Calculated properties

* RuTaB (space group Pmma, #51): DFT-r2SCAN modulus of rigidity 155 GPa, elastic modulus 399 GPa, Poisson's coefficient ν 0.28, ρ_calc 13.4 g/cm³, inverse volume compressibility 307 GPa, A_U 1.3
* Ir₃RhLa₂Ge₄ (space group P4̄m2, #115): DFT-r2SCAN modulus of rigidity 55.0 GPa, elastic modulus 148 GPa, Poisson's coefficient ν 0.34, ρ_calc 11.1 g/cm³, inverse volume compressibility 157 GPa, A_U 0.10
* Ru₃NbP₂ (space group Pmc2₁, #26): DFT-r2SCAN modulus of rigidity 101 GPa, elastic modulus 269 GPa, Poisson's coefficient ν 0.33, ρ_calc 9.30 g/cm³, inverse volume compressibility 258 GPa, A_U 0.14
* CoNa₄TeO₆ (space group P2/c, #13): r2SCAN+U modulus of rigidity 51.4 GPa, elastic modulus 127 GPa, Poisson's coefficient ν 0.24, ρ_calc 4.48 g/cm³, inverse volume compressibility 80.0 GPa, A_U 0.52
* GaCr₂ (space group I4/mmm, #139): DFT-r2SCAN modulus of rigidity 95.6 GPa, elastic modulus 217 GPa, Poisson's coefficient ν 0.13, ρ_calc 7.09 g/cm³, inverse volume compressibility 97.3 GPa, A_U 0.54
* WV₃Ta₂ (space group R3̄m, #166): DFT-r2SCAN modulus of rigidity 93.1 GPa, elastic modulus 246 GPa, Poisson's coefficient ν 0.32, ρ_calc 12.5 g/cm³, inverse volume compressibility 230 GPa, A_U 0.03
* Ni₃Ge (space group P6₃/mmc, #194): DFT-r2SCAN modulus of rigidity 72.9 GPa, elastic modulus 197 GPa, Poisson's coefficient ν 0.35, ρ_calc 9.36 g/cm³, inverse volume compressibility 215 GPa, A_U 0.64
* WNb₂Ta₃ (space group Imma, #74): DFT-r2SCAN modulus of rigidity 59.1 GPa, elastic modulus 162 GPa, Poisson's coefficient ν 0.37, ρ_calc 14.3 g/cm³, inverse volume compressibility 208 GPa, A_U 0.08
* Ge₃PO₄F₃ (space group P1, #1): DFT-r2SCAN modulus of rigidity 9.4 GPa, elastic modulus 22.7 GPa, Poisson's coefficient ν 0.21, ρ_calc 3.41 g/cm³, inverse volume compressibility 10.9 GPa, A_U 3.4
* AlIr₄Sr₂Ge₃ (space group P4̄m2, #115): DFT-r2SCAN modulus of rigidity 54.0 GPa, elastic modulus 143 GPa, Poisson's coefficient ν 0.32, ρ_calc 10.5 g/cm³, inverse volume compressibility 134 GPa, A_U 0.13
* Al₂CuY (space group R3̄m, #166): DFT-r2SCAN modulus of rigidity 61.0 GPa, elastic modulus 151 GPa, Poisson's coefficient ν 0.24, ρ_calc 4.79 g/cm³, inverse volume compressibility 95.3 GPa, A_U 0.11
* Al₇Ga₅ (space group C2/m, #12): DFT-r2SCAN modulus of rigidity 18.5 GPa, elastic modulus 51.3 GPa, Poisson's coefficient ν 0.39, ρ_calc 4.50 g/cm³, inverse volume compressibility 75.5 GPa, A_U 0.74
* PdFeKO₄ (space group P2/m, #10): r2SCAN+U modulus of rigidity 42.1 GPa, elastic modulus 108 GPa, Poisson's coefficient ν 0.28, ρ_calc 4.42 g/cm³, inverse volume compressibility 74.4 GPa, A_U 2.4
* PdRh₃Ge₂ (space group Pmc2₁, #26): DFT-r2SCAN modulus of rigidity 59.2 GPa, elastic modulus 162 GPa, Poisson's coefficient ν 0.36, ρ_calc 10.9 g/cm³, inverse volume compressibility 188 GPa, A_U 0.83
* Sn₂Ni₃Mg₂ (space group R3m, #160): DFT-r2SCAN modulus of rigidity 47.7 GPa, elastic modulus 125 GPa, Poisson's coefficient ν 0.30, ρ_calc 6.86 g/cm³, inverse volume compressibility 106 GPa, A_U 0.89
* Sn₂FeMgO₆ (space group P1, #1): r2SCAN+U modulus of rigidity 65.9 GPa, elastic modulus 174 GPa, Poisson's coefficient ν 0.32, ρ_calc 5.97 g/cm³, inverse volume compressibility 158 GPa, A_U 0.53
* Y₂SrGeN₄ (space group Cmcm, #63): DFT-r2SCAN modulus of rigidity 87.0 GPa, elastic modulus 215 GPa, Poisson's coefficient ν 0.24, ρ_calc 5.51 g/cm³, inverse volume compressibility 136 GPa, A_U 0.21
* Bi₂Zn₂Ba₃Sb₂ (space group C2/m, #12): r2SCAN+rVV10 modulus of rigidity 20.5 GPa, elastic modulus 51.4 GPa, Poisson's coefficient ν 0.26, ρ_calc 6.54 g/cm³, inverse volume compressibility 34.8 GPa, A_U 0.58
* Pt₃CaP (space group P4/nmm, #129): DFT-r2SCAN modulus of rigidity 61.4 GPa, elastic modulus 163 GPa, Poisson's coefficient ν 0.32, ρ_calc 12.4 g/cm³, inverse volume compressibility 152 GPa, A_U 0.14
* ScCuSrTe₂Se (space group Cmcm, #63): r2SCAN+rVV10 modulus of rigidity 32.2 GPa, elastic modulus 80.4 GPa, Poisson's coefficient ν 0.25, ρ_calc 5.75 g/cm³, inverse volume compressibility 52.9 GPa, A_U 0.19
* CuSeO₄ (cupric selenate) (space group P1̄, #2): DFT-r2SCAN modulus of rigidity 16.1 GPa, elastic modulus 41.3 GPa, Poisson's coefficient ν 0.28, ρ_calc 4.14 g/cm³, inverse volume compressibility 21.4 GPa, A_U 9.6
* Mn₂P₂O₇ (dimanganese diphosphate) (space group P2₁/c, #14): r2SCAN+U modulus of rigidity 53.8 GPa, elastic modulus 140 GPa, Poisson's coefficient ν 0.30, ρ_calc 3.74 g/cm³, inverse volume compressibility 115 GPa, A_U 0.59; vs experiment: Mn2P2O7 (C2/m): density = 3.71 g/cm³
* Au₁₂La (space group I4/mmm, #139): DFT-r2SCAN modulus of rigidity 20.6 GPa, elastic modulus 58.6 GPa, Poisson's coefficient ν 0.42, ρ_calc 16.5 g/cm³, inverse volume compressibility 128 GPa, A_U 0.89
* AlAu₄Ba₂Ge₃ (space group P4̄m2, #115): DFT-r2SCAN modulus of rigidity 33.5 GPa, elastic modulus 87.2 GPa, Poisson's coefficient ν 0.30, ρ_calc 9.59 g/cm³, inverse volume compressibility 73.1 GPa, A_U 0.50
* RuMn₂Ti₃ (space group P4/mmm, #123): DFT-r2SCAN modulus of rigidity 81.7 GPa, elastic modulus 193 GPa, Poisson's coefficient ν 0.18, ρ_calc 6.99 g/cm³, inverse volume compressibility 101 GPa, A_U 0.14
* HfLi₂TeO₆ (space group R3, #146): DFT-r2SCAN modulus of rigidity 104 GPa, elastic modulus 249 GPa, Poisson's coefficient ν 0.20, ρ_calc 6.52 g/cm³, inverse volume compressibility 138 GPa, A_U 0.52
* S (elemental sulfur) (space group P3₂21, #154): r2SCAN+rVV10 modulus of rigidity 11.0 GPa, elastic modulus 27.6 GPa, Poisson's coefficient ν 0.25, ρ_calc 2.24 g/cm³, inverse volume compressibility 12.9 GPa, A_U 7.4; vs experiment: S (Fddd): Young's modulus = 19.4 GPa; S (amorphous, glassy): Poisson's ratio = 0.379 (273 K); S (octahedral (orthorhombic), Fddd): density = 2.07 g/cm³ (273 K); S (orthorhombic, Fddd): shear modulus = 5.3 GPa (single crystal, 298 K, isotropic average), bulk modulus = 7.7 GPa
* Sc₃MnAg₃S₈ (space group R3̄m, #166): DFT-r2SCAN modulus of rigidity 14.7 GPa, elastic modulus 41.3 GPa, Poisson's coefficient ν 0.40, ρ_calc 4.23 g/cm³, inverse volume compressibility 68.2 GPa, A_U 13
* AlZn₁₆Sc₂ (space group R3m, #160): DFT-r2SCAN modulus of rigidity 62.6 GPa, elastic modulus 155 GPa, Poisson's coefficient ν 0.24, ρ_calc 6.79 g/cm³, inverse volume compressibility 98.3 GPa, A_U 0.01
* Ta₄Ti₄Ba₃O₂₁ (space group C2/c, #15): DFT-r2SCAN modulus of rigidity 85.6 GPa, elastic modulus 216 GPa, Poisson's coefficient ν 0.26, ρ_calc 6.60 g/cm³, inverse volume compressibility 151 GPa, A_U 0.07
* MoVAs₂ (space group Pmc2₁, #26): DFT-r2SCAN modulus of rigidity 92.6 GPa, elastic modulus 225 GPa, Poisson's coefficient ν 0.21, ρ_calc 7.71 g/cm³, inverse volume compressibility 129 GPa, A_U 0.72
* VSbS₃ (space group Pnma, #62): r2SCAN+rVV10 modulus of rigidity 29.3 GPa, elastic modulus 71.3 GPa, Poisson's coefficient ν 0.22, ρ_calc 4.34 g/cm³, inverse volume compressibility 38.7 GPa, A_U 1.1